First-principles data

Fe₂MoO₆ in R3m / r²SCAN+U / bulk modulus 98 GPa
NdFeSi in P4/nmm / r²SCAN / formation energy -0.49 eV/atom